Crystal; Symmetry; Theory; Remark; Result
Nb7Zn16PN24; No. 6; r2SCANh; -; "theoretical fundamental gap including spin–orbit effects 3.07 eV; crystallographic density Dx 5.83 g cm⁻³; formation energy with respect to competing phases 9 meV/atom"
PdSi64; No. 215; HSE06; -; theoretical fundamental gap including spin–orbit effects 1.10 eV
TiTe7Se8O32; No. 1; r2SCANh; -; "theoretical fundamental gap including spin–orbit effects 3.89 eV; crystallographic density Dx 4.58 g cm⁻³; formation energy with respect to competing phases 16 meV/atom"
Pt8Sr8Te7SeO48; No. 149; r2SCANh; -; "theoretical fundamental gap including spin–orbit effects 3.56 eV; crystallographic density Dx 6.60 g cm⁻³; formation energy with respect to competing phases 14 meV/atom"
Mo16Zr7HfO64; No. 12; HSE06; -; theoretical fundamental gap including spin–orbit effects 4.52 eV
Sn7Mg16Ge8SiP32; No. 82; r2SCANh; -; "theoretical fundamental gap including spin–orbit effects 2.28 eV; crystallographic density Dx 3.17 g cm⁻³; formation energy with respect to competing phases 8 meV/atom"
N8S16As7F48P; No. 12; HSE06; -; theoretical fundamental gap including spin–orbit effects 3.32 eV
Zn8Cd3PbTe12; No. 1; HSEsol; -; "theoretical fundamental gap including spin–orbit effects 1.23 eV; crystallographic density Dx 5.87 g cm⁻³; formation energy with respect to competing phases 48 meV/atom"
Mo3GaIn17O36; No. 1; HSE06; -; "theoretical fundamental gap including spin–orbit effects 3.68 eV; crystallographic density Dx 6.91 g cm⁻³; formation energy with respect to competing phases 45 meV/atom"
PbPt7S8O32; No. 2; HSE06; -; "theoretical fundamental gap including spin–orbit effects 2.99 eV; crystallographic density Dx 5.20 g cm⁻³; formation energy with respect to competing phases 37 meV/atom"
ScGa3Al8P12; P1; B3LYP; -; "theoretical fundamental gap including spin–orbit effects 2.95 eV; crystallographic density Dx 2.71 g cm⁻³; formation energy with respect to competing phases 55 meV/atom"
TaSc12Bi11O48; No. 5; r2SCANh; -; "theoretical fundamental gap including spin–orbit effects 2.65 eV; crystallographic density Dx 7.05 g cm⁻³; formation energy with respect to competing phases 28 meV/atom"
Mn3ZnSr8Ge8O4S24; No. 82; HSE06; -; theoretical fundamental gap including spin–orbit effects 3.37 eV
Ga36PN35; No. 156; r2SCANh; -; "theoretical fundamental gap including spin–orbit effects 2.71 eV; crystallographic density Dx 6.09 g cm⁻³; formation energy with respect to competing phases 31 meV/atom"
Be7ZnAg16Si8Te32; No. 82; HSEsol; -; "theoretical fundamental gap including spin–orbit effects 1.50 eV; crystallographic density Dx 5.85 g cm⁻³; formation energy with respect to competing phases -3 meV/atom"
Cr15Ta16O88S; No. 160; HSE06; -; theoretical fundamental gap including spin–orbit effects 3.09 eV
ZrCu8Si3S12; No. 1; B3LYP; -; "theoretical fundamental gap including spin–orbit effects 2.51 eV; crystallographic density Dx 3.80 g cm⁻³; formation energy with respect to competing phases 21 meV/atom"
Ag8HoLa7O16; No. 2; r2SCANh; 4f levels left out; theoretical fundamental gap including spin–orbit effects 3.90 eV
Ga8P8Se31S; No. 1; HSE06; -; theoretical fundamental gap including spin–orbit effects 2.19 eV
Ga8Zn15HgO16N8; No. 1; B3LYP; -; "theoretical fundamental gap including spin–orbit effects 2.61 eV; crystallographic density Dx 5.92 g cm⁻³; formation energy with respect to competing phases 73 meV/atom"
Cd12Mg4Te15Se; No. 160; HSEsol; -; "theoretical fundamental gap including spin–orbit effects 1.58 eV; crystallographic density Dx 5.34 g cm⁻³; formation energy with respect to competing phases 16 meV/atom"
Ga8Cd15PbAg8S32; No. 1; r2SCANh; -; "theoretical fundamental gap including spin–orbit effects 1.96 eV; crystallographic density Dx 4.76 g cm⁻³; formation energy with respect to competing phases 11 meV/atom"
PbPd8O2(Se2O5)7(SeO3); P1; HSE06+D3; -; "theoretical fundamental gap including spin–orbit effects 1.81 eV; crystallographic density Dx 5.12 g cm⁻³; formation energy with respect to competing phases 54 meV/atom"
Cu16SrBa15O24; No. 8; r2SCANh; -; "theoretical fundamental gap including spin–orbit effects 3.10 eV; crystallographic density Dx 5.04 g cm⁻³; formation energy with respect to competing phases 29 meV/atom"
BiAl15As16S48; Cm; HSE06; -; theoretical fundamental gap including spin–orbit effects 1.67 eV
V7In24PO56; No. 42; HSE06; -; theoretical fundamental gap including spin–orbit effects 2.80 eV
AlBi15La16O48; No. 146; B3LYP; -; "theoretical fundamental gap including spin–orbit effects 4.64 eV; crystallographic density Dx 6.35 g cm⁻³; formation energy with respect to competing phases 126 meV/atom"
Mg15SnTe8S8; C2; HSEsol; -; "theoretical fundamental gap including spin–orbit effects 2.07 eV; crystallographic density Dx 3.33 g cm⁻³; formation energy with respect to competing phases 92 meV/atom"
BePt7S8O32; No. 2; HSE06; -; "theoretical fundamental gap including spin–orbit effects 3.71 eV; crystallographic density Dx 5.02 g cm⁻³; formation energy with respect to competing phases 54 meV/atom"
CdBi8La8Ca7Ba8O48; No. 12; r2SCANh; -; "theoretical fundamental gap including spin–orbit effects 3.44 eV; crystallographic density Dx 6.86 g cm⁻³; formation energy with respect to competing phases 16 meV/atom"
Zn8Ge8WTe7O48; No. 149; r2SCANh; -; "theoretical fundamental gap including spin–orbit effects 3.96 eV; crystallographic density Dx 6.37 g cm⁻³; formation energy with respect to competing phases 25 meV/atom"
LaLu8Y7O32; No. 8; HSE06; -; theoretical fundamental gap including spin–orbit effects 5.73 eV